Computed values

We ran PBEsol on lead at the niobium position (Pb_Nb) in NbAu2 (P6/mmm) (1/9 substitution) (remark: doubtful) and found that its substitution energy is 1.93 eV.
When cadmium at the gold position (Cd_Au) in Pd2AuIn (P4/mmm) (1/8 substitution) is calculated with LDA (remark: doubtful: it includes the strain energy of another functional's geometry), the substitution energy is -0.12 eV.